{"formula": "ScGa2AlO6", "sg": "R3", "case": "(0001) biaxial strain, ε = +1.5%", "xc": "GGA-PBE", "strain perpendicular to the (0001) plane [%]": -1.050}